Simulation summary

Task: estimate the HSE06+D3 result for CClN (#160).
Answer: mean electron mass 1.06 m_e

Q: What does HSE06 give for HfGeSi₂O₈ (#6)?
A: The mean electron mass is 0.63 m_e.

Q: What does AK13 give for Ag₃InP₂O₈ (#12) (under biaxial strain of -1.5% in the (001) plane)?
A: The mean electron mass is 0.52 m_e.

Task: estimate the PBEsol result for YSF (P63/mmc).
Answer: mean electron mass 0.66 m_e